DFT results

## IrCoSi (P4/nmm, No. 129), 193Ir Mössbauer spectrum
r2SCAN results
isomer shift against Ir metal (Ir): -0.85 mm/s

## IrCaGe2 (Immm, No. 71), 193Ir Mössbauer spectrum
r2SCAN results
isomer shift against Ir metal (Ir): 0.28 mm/s

## Ni2IrTe4 (C2/m), 193Ir Mössbauer spectrum
r2SCAN results
isomer shift against Ir metal (Ir): -1.09 mm/s

## V2IrBaO8 (P-3, No. 147), 193Ir Mössbauer spectrum
r2SCAN results
isomer shift against Ir metal (Ir): -0.86 mm/s

## IrRhBaGe2 (I-4m2, No. 119), 193Ir Mössbauer spectrum
r2SCAN results
isomer shift against Ir metal (Ir): -0.38 mm/s

## IrV2Ti (P4_2/mmc, No. 131), 193Ir Mössbauer spectrum
r2SCAN results
isomer shift against Ir metal (Ir): 2.29 mm/s

## Ga3Ir2Rh (P4/mmm, No. 123), 193Ir Mössbauer spectrum
r2SCAN results
isomer shift against Ir metal (Ir): -1.29 mm/s

## Ti11Ir4Zn9 (Cmmm), 193Ir Mössbauer spectrum
r2SCAN results
isomer shift against Ir metal (Ir): 2.17 mm/s

## Hf2Ir2Al (Immm), 193Ir Mössbauer spectrum
r2SCAN results
isomer shift against Ir metal (Ir): 1.42 mm/s

## MnIr2Ga4 (R-3m), 193Ir Mössbauer spectrum
r2SCAN results
isomer shift against Ir metal (Ir): 0.23 mm/s

## CuIr2 (P-3m1, No. 164), 193Ir Mössbauer spectrum
r2SCAN results
isomer shift against Ir metal (Ir): 0.18 mm/s

## Pt2PdIr (P4/mmm, No. 123), 193Ir Mössbauer spectrum
r2SCAN results
isomer shift against Ir metal (Ir): -0.41 mm/s